Calculated properties

r²SCAN predicts that boron at the carbon position in rhombohedral Si3C (space group R3m, no. 160) (doped with 6.25% boron) has a DOS near E_F (about ±0.4 eV) of 0.143 states/eV per atom.

PBE predicts that monoclinic Ca4PAsI2 (space group C2/m, no. 12) (remark: doubtful) has an electron effective mass m* of 0.48 mₑ.

PBE gives cubic In4SbP3 (space group P-43m, no. 215) an isotropic aggregate V_P of 4.207 km s⁻¹, a transverse acoustic velocity v_T in polycrystalline form of 2.313 km s⁻¹ and a θ_D from the mean sound velocity of 250.4 K.

SevenNet-l3i5 (machine-learned potential) predicts that orthorhombic AlIn5As4Sb2 (space group C222, no. 21) has a G_Hill of 18.68 GPa, a Young's modulus (Voigt–Reuss–Hill average) of 49.43 GPa, a maximum phonon frequency at Γ (simulation cell) of 293.4 1/cm, a mixing enthalpy with respect to I-4m2 In3As2Sb and I-4m2 Al3As2Sb of -10.65 meV per atom, a Poisson's ratio ν_H in the Hill approximation of 0.323 and a H_V (empirical estimate) of 2.820 GPa.

PBE predicts that a thin film exposing the (010) face of TiSi (titanium monosilicide) (~10 Å thick, outermost Ti replaced by Mo) has a DOS near E_F (about ±0.2 eV) of 0.885 states/eV per atom.

LDA predicts that a cobalt substitutional (site 1 of 2) in 4H hexagonal silver (1 out of 36) (remark: doubtful) has a substitution energy of 1.5 eV.

PBE predicts that orthorhombic Hf3ZrN4 (space group Cmmm, no. 65) has a DOS near E_F (about ±0.4 eV) of 0.307 states/eV per atom.

PBE gives a (100)-oriented surface of tetragonal GeSc2Te4 (space group I-4m2, no. 119) (slab thickness = 5.9 Å) an average distance from each atom to its closest neighbor of 2.787 Å, a film thickness t from the outermost nuclear positions of 3.779 Å and a shortest interatomic distance d_min of 2.752 Å.

r²SCAN predicts that orthorhombic ThWB4 (space group Cmmm, no. 65) has an a of 7.510 Å, a cell parameter along the b axis of 9.654 Å, a unit-cell parameter c of 3.763 Å, a calculated density of 11.18 g/cm^3, an average distance from each atom to its closest neighbor of 2.060 Å and a mean Th–neighbor distance (18 nearest neighbors) of 2.915 Å. As measured, it has a density of 11.25 g/cm³ (X-ray density, X-ray diffraction).

PBE predicts that baddeleyite-type titanium dioxide (remark: doubtful: it includes the strain energy of another functional's geometry) has a ΔE_f of -3.0 eV atom⁻¹. Measurements on TiO2 (tetragonal) find a formation enthalpy of -945.4 kJ/mol (298 K).

PBEsol gives tungsten at the manganese position in tetragonal MnFe2Al (space group I4/mmm, no. 139) (1 out of 8) (remark: doubtful: the moment doesn't fit the electron count, so bands are partly filled on this k-mesh) a M_tot per cell of 2.182 μB and a maximum site-projected spin moment of 2.306 μB.

PBEsol predicts that a (100)-oriented surface of orthorhombic Co3Pd (space group Imm2, no. 44) (slab thickness = 7.7 Å) has a net spin moment of 1.5 μB/atom.

PET-MAD-S 1.6 (machine-learned potential) predicts that HfPbSi4N8 (space group R3m) has a ΔE_f of -0.6 eV atom⁻¹.

PBE predicts that monoclinic CoNiSi2 (space group P2_1, no. 4) has a mean atomic volume of 11 Å3/atom.

PBEsol+D3(BJ) gives a (110)-oriented surface of GaAs (gallium arsenide) (slab thickness = 6.0 Å) (remark: doubtful: it includes the strain energy of another functional's geometry) a surface energy σ of 1.0 J/m^2. In experiments on it, the surface energy is 0.76 J/m² (single crystal, (110) face, double cantilever beam).

r²SCAN predicts that a (010)-oriented surface of orthorhombic LiNb2O5 (space group Pmmn, no. 59) (slab thickness = 18.2 Å) has an E_vac − E_F of 3.1 eV.